At the transition-state theory on optB88-vdW//r2SCAN+rVV10 level, tetrakis(dimethylamido)hafnium adsorbed on a full inhibitor layer of butanethiol (bound by BuSH → C4H9S* + ½ H2; 5.0 per nm²), less one molecule per cell, on (2×1)-O/Mo(110) with 1/2 ML of O at 3-fold sites (supercell area of 1.82 nm²) (remark: not checked against measurements; the reference layer relaxed to a lower form; with estimated vibrations) shows a log10(k_des/s⁻¹) for molecular desorption at 150 °C of 9.2, a log10(k_des/s⁻¹) for molecular desorption at 250 °C of 11.1 and a log10(k_des/s⁻¹) for molecular desorption at 350 °C of 12.4.

According to HSE06-D3(BJ)//r2SCAN+rVV10, the reaction Mo(NtBu)2(NMe2)* + H2 → MoH(NtBu)(NHtBu)(NMe2)* on Cu2O(100) with 5.6 bridging OH per nm² (a model of copper's native oxide), carrying the product of O-H* + Mo(NtBu)2(NMe2)2 → O-Mo(NtBu)2(NMe2)* + HNMe2 (supercell area of 1.43 nm²) (remark: not checked against measurements; a higher saddle may lie on the way) has an activation energy from the adsorbed state of 1.01 eV and a ΔE‡ relative to the separated reactants of 0.89 eV.

At the transition-state theory on r2SCAN+rVV10 level, the reaction C4H7O2* + H2O → nPrCOOH + OH* at a full inhibitor layer of butanoic acid (bound by nPrCOOH → C4H7O2* + ½ H2; 6.1 per nm²) on bare copper(111) (in-plane cell area 1.48 nm², pressure of the gas 10 Pa) (remark: this method missed its lab check on layers' densities and losses; may be too slow, as its settled product isn't used) shows an Ea for desorption of the gaseous product (Arrhenius, 250 °C) of 0.80 eV, a log10 of the prefactor of desorption of the gaseous product in s⁻¹ at 250 °C of 17.6 and a log10 of the rate coefficient for desorption of the gaseous product in s⁻¹ at 250 °C of 9.8.

According to transition-state theory on optB88-vdW//r2SCAN+rVV10, the reaction MoCl5 → MoCl4* + Cl* on aminated m-HfO2(001) with 3.8 bridging NH2/nm² and 3.8 bridging OH/nm² (in-plane cell area 1.06 nm², pressure of the gas 10 Pa) (remark: r2SCAN+rVV10 missed its lab check on sticking probabilities; a higher saddle may lie on the way; an unconfirmed saddle; the adsorbed molecule has a nearly broken bond; the product can fall back, so it assumes a further step that takes 1 s; the saddle may be that of another motion; the slab has a lower form; with estimated vibrations) has a log10 of the site-normalized net reaction rate in s⁻¹ at 150 °C, with competing channels neglected of 0.2, a log10 of the site-normalized net reaction rate in s⁻¹ at 250 °C, with competing channels neglected of 0.2, a log10 of the site-normalized net reaction rate in s⁻¹ at 350 °C, with competing channels neglected of -1.0 and a log10 of the site-normalized net reaction rate in s⁻¹ at 450 °C, with competing channels neglected of -2.7.

At the r2SCAN+rVV10 level, the reaction Mo(NtBu)2(NMe2)* + H2 → MoH(NtBu)(NHtBu)(NMe2)* on hydroxylated monoclinic ZrO2(-111), with 4.5 bridging OH per nm², carrying the product of O-H* + Mo(NtBu)2(NMe2)2 → O-Mo(NtBu)2(NMe2)* + HNMe2 (supercell area of 1.33 nm²) shows a length of the new H-N bond in the product of 1.02 Å and a length of the new Mo-H bond in the product of 1.65 Å.

According to transition-state theory on r2SCAN+rVV10 (no better than guessing on published processes), the initial uptake of tricarbonyl(trimethylenemethane)ruthenium with no inhibitor on Ta(110) (clean) vs. a-SiO2 (4.1 OH nm⁻²) (precursor supplied at 10 Pa) (remark: this method missed its lab check on sticking probabilities; first steps on ideal surfaces, not a film's selectivity; one patch of a glass that a learned potential made; the limits are for a further step that takes 1 s or no time; the reference surface relaxed to a lower form; the slab has a lower form; this approach missed its lab check on selectivity; uptake on Ta(110) may be too high) has a lower limit of log_10[R_uptake(Ta(110))/R_uptake(SiO2)] at 250 °C of 7.3, a lower limit of log_10[R_uptake(Ta(110))/R_uptake(SiO2)] at 350 °C of 7.0, a log10(uptake rate on Ta(110) / uptake rate on SiO2) at 250 °C, upper limit of 8.8 and a log10(uptake rate on Ta(110) / uptake rate on SiO2) at 350 °C, upper limit of 10.3.

According to r2SCAN+rVV10, tricarbonyl(trimethylenemethane)ruthenium adsorbed on a full inhibitor layer of (dimethylamino)dimethyl(3,3,3-trifluoropropyl)silane (bound by SiMe2(C2H4CF3)(NMe2) + H* → SiC5H10F3* + C2H7N; 2.1 per nm²) on OH-terminated amorphous SiO2 (4.1 OH nm⁻²) (supercell area of 1.45 nm²) (remark: not checked against measurements; one patch of a glass that a learned potential made; the slab has a lower form) has a non-dissociative adsorption energy (negative if bound) of -0.65 eV.

At the optB88-vdW//r2SCAN+rVV10 level, the reaction HfCp(NMe2)3 → C11H22HfN3* + H* (by C-H scission; HfCp(NMe2)3 = (cyclopentadienyl)tris(dimethylamido)hafnium) at a full inhibitor layer of 1-octanethiol (bound by OctSH → C8H17S* + ½ H2; 5.7 per nm²), less one molecule per cell, on bare ruthenium(0001) (supercell area of 1.57 nm²) (remark: not checked against measurements; from a constrained structure, not a true saddle; the inhibitors move aside, over an unknown barrier; the reference layer relaxed to a lower form) shows a ΔE‡ relative to the separated reactants of 3.39 eV, an activation energy from the adsorbed state of 4.20 eV and a change in transition-state energy on inhibition, inhibited minus uninhibited, most favourable site on each surface of 5.57 eV.

According to transition-state theory on optB88-vdW//r2SCAN+rVV10, the reaction C6H5S* + H2 → PhSH + H* at a full inhibitor layer of benzenethiol (bound by PhSH → C6H5S* + ½ H2; 2.0 per nm²) on bare W(110) (1.48 nm² cell, gas at 10 Pa) (remark: r2SCAN+rVV10 missed its lab check on layers' densities and losses; a lower path may exist; the products lie above the transition state) has a kB T² d ln k/dT for the reaction from the adsorbed state at 250 °C of 0.96 eV, a lg(k/s⁻¹) for the reaction starting from the adsorbed state, 250 °C of 0.8 and a log10 of the reaction probability per impingement at T = 250 °C of -28.8.

At the HSE06-D3(BJ)//r2SCAN+rVV10 level, the reaction C6H11O* + H2O → C6H12O + OH* at a full inhibitor layer of 3-hexyne (bound by hexyne + H* → C6H11*; 2.7 per nm²) on model native oxide of Mo: a-MoO3, 4.1 OH nm⁻² (supercell area of 1.46 nm²) (remark: r2SCAN+rVV10 missed its lab check on layers' densities and losses; a higher saddle may lie on the way; one patch of a glass that a learned potential made; the reference surface relaxed to a lower form) shows a ΔE‡ relative to the separated reactants of 1.05 eV.

At the rev-vdW-DF2//r2SCAN+rVV10 level, the reaction GeCl4 → GeCl3* + Cl* (with one of the surface's OH pulled off it and onto the Ge, so that the unit has no bond to the surface) on OH-terminated amorphous Al2O3 (7.2 OH nm⁻²) (supercell area of 1.11 nm²) (remark: r2SCAN+rVV10 missed its lab check on barriers; a lower path may exist; includes a surface proton's move; one patch of a glass that a learned potential made; the saddle may be that of another motion; the slab has a lower form) shows an activation energy from the adsorbed state of 0.82 eV.

At the transition-state theory on rev-vdW-DF2//r2SCAN+rVV10 level, the reaction [C6H6N]* + Ru(EtCp)2 → EtCp* + [C6H6N]Ru(EtCp) (Ru(EtCp)2 = bis(ethylcyclopentadienyl)ruthenium) at a full inhibitor layer of aniline (bound by aniline + OH* → C6H6N* + H2O; 3.3 per nm²) on hydroxylated hexagonal La2O3(0001), with 10.0 OH per nm² (1.20 nm² cell, gas at 10 Pa) (remark: not checked against measurements; from a constrained structure, not a true saddle; the final products' energy is unknown; the slab has a lower form; the surface has many forms, and lower ones may exist; with estimated vibrations) shows a log10 of the site-normalized net reaction rate in s⁻¹ at 150 °C, with competing channels neglected of -61.0, a log10 of the site-normalized net reaction rate in s⁻¹ at 250 °C, with competing channels neglected of -49.6 and a log10 of the site-normalized net reaction rate in s⁻¹ at 350 °C, with competing channels neglected of -41.9.

According to transition-state theory on HSE06-D3(BJ)//r2SCAN+rVV10, MoCl5 adsorbed on a full inhibitor layer of ethanol (bound by EtOH + OH* → C2H5O* + H2O; 3.4 per nm²) on native oxide of tungsten, modeled as amorphous WO3 with 4.1 OH per nm² (supercell area of 1.46 nm²) (remark: not checked against measurements; one patch of a glass that a learned potential made; with estimated vibrations) has an Arrhenius activation energy of molecular desorption at 400 °C of 1.01 eV, a log10(k_des/s⁻¹) for molecular desorption at 250 °C of 7.5, a log10(k_des/s⁻¹) for molecular desorption at 400 °C of 9.7 and a log10(k_des/s⁻¹) for molecular desorption at 550 °C of 11.1.

At the transition-state theory on r2SCAN+rVV10 level, the reaction MoH(C5H5)2* + H2 → MoH2(C5H5)2* + H* (with that H on an atom that held the fragment, and then MoC10H12 leaves to the gas) on a-Ta2O5/O-MoH(C5H5)2* with 4.7 OH nm⁻², formed via O-H* + MoCp2H2 → O-MoH(C5H5)2* + H2 (in-plane cell area 1.27 nm², pressure of the gas 10 Pa) (remark: not checked against measurements; a lower path may exist; an upper limit; one patch of a glass that a learned potential made; the precursor's own reaction is doubtful; the slab has a lower form) shows a log10 of the site-normalized net reaction rate in s⁻¹ at 150 °C, with competing channels neglected of -10.2, a log10 of the site-normalized net reaction rate in s⁻¹ at 250 °C, with competing channels neglected of -7.5, a log10 of the site-normalized net reaction rate in s⁻¹ at 350 °C, with competing channels neglected of -5.7 and a log10 of the site-normalized net reaction rate in s⁻¹ at 450 °C, with competing channels neglected of -4.4.

At the HSE06-D3(BJ)//r2SCAN+rVV10 level, the reaction O-H* + MoOCl4 → O-MoCl4(OH)* on hydroxylated rutile SnO2 (110) slab with 4.7 terminal OH/nm² and 4.7 bridging OH/nm² (supercell area of 1.29 nm²) (remark: r2SCAN+rVV10 missed its lab check on barriers; other bonds change too; sensitive to the slab's thickness; the saddle may be that of another motion) shows a ΔE‡ relative to the separated reactants of -0.47 eV.

At the transition-state theory on optB88-vdW//r2SCAN+rVV10 level, the reaction O-[C3H9Si]* + TiCl4 → O-TiCl3* + [C3H9Si]Cl at a full inhibitor layer of (dimethylamino)trimethylsilane (bound by SiMe3(NMe2) + H* → SiC3H9* + C2H7N; 3.4 per nm²) on OH-terminated amorphous TiO2 (4.1 OH nm⁻²) (in-plane cell area 1.46 nm², pressure of the gas 10 Pa) (remark: not checked against measurements; one patch of a glass that a learned potential made; with estimated vibrations) shows a kB T² d ln k/dT for the reaction from the adsorbed state at 250 °C of 1.37 eV, a lg(k/s⁻¹) for the reaction starting from the adsorbed state, 250 °C of -0.1, a decadic logarithm of the reverse reaction rate constant, k in s⁻¹, at 250 °C of 0.6 and a log10 of the reaction probability per impingement at T = 250 °C of -9.4.

According to transition-state theory on r2SCAN+rVV10, the reaction N-H* + Ru(dmbd)(CO)3 → N-Ru(CO)3(dmbd·H)* (Ru(dmbd)(CO)3 = tricarbonyl(2,3-dimethylbutadiene)ruthenium) on Si(100)-(2×1), with one NH2 and one H on each dimer, and every NH2 on the same side of the row (1.18 nm² cell, gas at 10 Pa) (remark: this method missed its lab check on sticking probabilities; a lower path may exist; the product can fall back, so it assumes a further step that takes 1 s; with estimated vibrations) has a log10 of the site-normalized net reaction rate in s⁻¹ at 150 °C, with competing channels neglected of -21.4, a log10 of the site-normalized net reaction rate in s⁻¹ at 250 °C, with competing channels neglected of -20.1, a log10 of the site-normalized net reaction rate in s⁻¹ at 350 °C, with competing channels neglected of -19.2 and a log10 of the site-normalized net reaction rate in s⁻¹ at 450 °C, with competing channels neglected of -18.6.

At the transition-state theory on rev-vdW-DF2//r2SCAN+rVV10 (no better than guessing on published processes) level, the initial uptake of MoOCl4 with no inhibitor on bare Mo(110) versus α-cristobalite SiO2(101) with 4.9 NH2 per nm² (precursor supplied at 10 Pa) (remark: this method missed its lab check on sticking probabilities; first steps on ideal surfaces, not a film's selectivity; the slab has a lower form; this approach missed its lab check on selectivity; uptake on Mo(110) may be too high) shows a log10 of the uptake rate on Mo(110) over that on aminated cristobalite (250 °C) of 2.6, a log10 of the uptake rate on Mo(110) over that on aminated cristobalite (400 °C) of 3.2 and a log10 of the uptake rate on Mo(110) over that on aminated cristobalite (550 °C) of 3.6.

At the transition-state theory on r2SCAN+rVV10 level, the reaction C2F3O2* + H2 → CF3COOH + H* at a full inhibitor layer of CF3COOH (bound by CF3COOH → C2O2F3* + ½ H2; 5.6 per nm²) on clean TiN(100) surface (in-plane cell area 1.78 nm², pressure of the gas 10 Pa) (remark: this method missed its lab check on layers' densities and losses) shows an Ea for desorption of the gaseous product (Arrhenius, 250 °C) of 1.40 eV, a log10 of the prefactor of desorption of the gaseous product in s⁻¹ at 250 °C of 18.6 and a log10 of the rate coefficient for desorption of the gaseous product in s⁻¹ at 250 °C of 5.1.

According to transition-state theory on r2SCAN+rVV10, the reaction HfCl4 → HfCl3* + Cl* at a full inhibitor layer of pyridine (bound by pyridine → C5H4N* + ½ H2; 5.2 per nm²) on bare c-TaN(100) (distorted) (in-plane cell area 1.54 nm², pressure of the gas 10 Pa) (remark: not checked against measurements; from a constrained structure, not a true saddle; its electronic state is in doubt; the ideal slab's distortion is peculiar to this cell; the reference layer relaxed to a lower form; the top may be a constrained point on the way into the layer; with estimated vibrations) has a kB T² d ln k/dT for the reaction from the adsorbed state at 250 °C of 2.28 eV, a log₁₀ of the Arrhenius prefactor for the surface reaction starting from the adsorbed state, in s⁻¹, at 250 °C of 11.6, a lg(k/s⁻¹) for the reaction starting from the adsorbed state, 250 °C of -10.4 and a log10 of the forward rate per site in s⁻¹ at 250 °C, ignoring the reverse reaction of -20.3.

According to transition-state theory on rev-vdW-DF2//r2SCAN+rVV10, the reaction Ru(tmm)(CO)3 → Ru(tmm)(CO)2* + CO* (Ru(tmm)(CO)3 = tricarbonyl(trimethylenemethane)ruthenium) at a full inhibitor layer of butanal (bound by butanal → C4H7O* + ½ H2; 6.1 per nm²), less one molecule per cell, on bare cobalt(0001) (in-plane cell area 1.47 nm², pressure of the gas 10 Pa) (remark: not checked against measurements; a spectator ligand has slipped on or left its metal; from a constrained structure, not a true saddle; the inhibitors move aside, over an unknown barrier; the product can fall back, so it assumes a further step that takes 1 s; the reference layer relaxed to a lower form; the top may be a constrained point on the way into the layer; with estimated vibrations) has a log10 of the site-normalized net reaction rate in s⁻¹ at 150 °C, with competing channels neglected of -31.9, a log10 of the site-normalized net reaction rate in s⁻¹ at 250 °C, with competing channels neglected of -26.1 and a log10 of the site-normalized net reaction rate in s⁻¹ at 350 °C, with competing channels neglected of -22.2.

At the transition-state theory on rev-vdW-DF2//r2SCAN+rVV10 level, RuO4 adsorbed on bare rhodium(111) (supercell area of 0.99 nm²) (remark: this method missed its lab check on desorption; a bond of the adsorbed molecule is much longer than in the gas; its electronic state is in doubt; r2SCAN+rVV10's magnetism here may be an artefact) shows an Arrhenius activation energy of molecular desorption at 250 °C of 2.72 eV, a log10(k_des/s⁻¹) for molecular desorption at 150 °C of -15.3, a log10(k_des/s⁻¹) for molecular desorption at 250 °C of -9.1, a log10(k_des/s⁻¹) for molecular desorption at 350 °C of -4.9 and a log10(k_des/s⁻¹) for molecular desorption at 450 °C of -1.9.

At the transition-state theory on r2SCAN+rVV10 level, (cyclopentadienyl)tris(dimethylamido)hafnium adsorbed on a full inhibitor layer of octylphosphonic acid (bound by OctPO3H2 + NH2* → PC8H18O3* + NH3; 4.3 per nm²) on amorphous Si3N4, surface groups: 4.3 NH2/nm² + 4.3 NH/nm² (in-plane cell area 1.16 nm², pressure of the gas 10 Pa) (remark: not checked against measurements; one patch of a glass that a learned potential made; the slab has a lower form; with estimated vibrations) shows a log10 of the fractional coverage of physisorbed or chemisorbed intact molecules in equilibrium with the gas at 250 °C, not counting reactions of -10.4.

At the transition-state theory on r2SCAN+rVV10 level, the reaction MoCl5 → MoCl4* + Cl* at a full inhibitor layer of aniline (bound by aniline + OH* → C6H6N* + H2O; 3.8 per nm²) on amorphous RuO2 film on Ru(0001) bearing 3.8 OH/nm² (model of the native oxide on Ru) (in-plane cell area 1.57 nm², pressure of the gas 10 Pa) (remark: not checked against measurements; from a constrained structure, not a true saddle; its electronic state is in doubt; one patch of a glass that a learned potential made; the adsorbed precursor is ionized, so this holds only at about one per cell; the product can fall back, so it assumes a further step that takes 1 s; the top may be a constrained point on the way into the layer; with estimated vibrations) shows a log10 of the site-normalized net reaction rate in s⁻¹ at 250 °C, with competing channels neglected of -4.8, a log10 of the site-normalized net reaction rate in s⁻¹ at 400 °C, with competing channels neglected of -7.0 and a log10 of the site-normalized net reaction rate in s⁻¹ at 550 °C, with competing channels neglected of -8.4.